Simulation summary

PET-OMat-S (machine-learned potential) gives Ba2GeS4 (#11) a minimum optical phonon frequency ω_min at the Γ point (imaginary modes negative) of 32.74 1/cm.

MACE-MPA-0 (machine-learned potential) predicts that CaAgO2 (P4/mmm) has a minimum optical phonon frequency ω_min at the Γ point (imaginary modes negative) of -78.18 1/cm.